First-principles data

Formula, System, Theory, Remark, Result
ethylenediamine-mediated aqueous-phase reaction of H2O with the silicon cluster model Si(SiH3)F2-SiH3 that breaks the Si–Si bond, "3 extra explicit H2O, [etchant] = 1 M, associative pathway", ωB97M-V/C-PCM//B3LYP-D4, this method missed its lab check; the change with temperature is unreliable, "log10 of the Eyring rate per bond in s⁻¹ (80 °C, 1 mol/L of etchant) 6.4"
rupture of the Si–O bond of the HSQ model compound SiH2(OH)–OSiH3 by the OH⁻ anion in aqueous media, "3 extra explicit H2O, [etchant] = 1 M, associative pathway", DLPNO-CCSD(T)/CBS//B3LYP-D4 plus ωB97M-V/SMD solvation, this method missed its lab check; the change with temperature is unreliable, "log10 of the Eyring rate per bond in s⁻¹ (80 °C, 1 mol/L of etchant) 4.5"
neutral aqueous hydrolysis of Si(OH)3–OSiH3 (a cluster mimicking SiO2) at the Si–O bond, "in neat water with 2 additional explicit waters, associative route", r2SCAN-D4/SMD//B3LYP-D4, this method missed its lab check; the change with temperature is unreliable, "log10 of the Eyring rate per bond in s⁻¹ (80 °C, in pure water) -0.4; log10 of the Eyring rate per bond in s⁻¹ (160 °C, in pure water) 0.1"
H3PO4 attack with Si–N bond breaking at the Si(NH2)2-NH site of a Si(NH2)2NH(SiH2NH)2 ring cluster representing silicon nitride in aqueous medium, "3 extra explicit H2O, [etchant] = 1 M, associative pathway", PBE0-D3(BJ)/SMD//B3LYP-D4, this method missed its lab check; the change with temperature is unreliable; ωB97M-V's Si-N barriers are far below those from measured etch rates, "log10 of the Eyring rate per bond in s⁻¹ (80 °C, 1 mol/L of etchant) 9.3; log10 of the Eyring rate per bond in s⁻¹ (160 °C, 1 mol/L of etchant) 9.1"